We ran transition-state theory on rev-vdW-DF2//r2SCAN+rVV10 on MoCl5 adsorbed on a full inhibitor layer of aniline (bound by aniline → C6H6N* + ½ H2; 2.7 per nm²), less one molecule per cell, on clean W(110) (surface cell area 1.48 nm², p = 10 Pa) (remark: not checked against measurements; with estimated vibrations) and found that its log₁₀ of the equilibrium fractional surface coverage of the undissociated molecule at 400 °C, reactions excluded is 0.0. When MoO2Cl2 adsorbed on a full inhibitor layer of aniline (bound by aniline → C6H6N* + H*; 1.7 per nm²) on bare amorphous HfO2 substrate (surface cell area 1.19 nm², p = 10 Pa) is calculated with transition-state theory on optB88-vdW//r2SCAN+rVV10 (remark: not checked against measurements; one patch of a glass that a learned potential made; with estimated vibrations), the log₁₀ of the equilibrium fractional surface coverage of the undissociated molecule at 400 °C, reactions excluded is -2.6.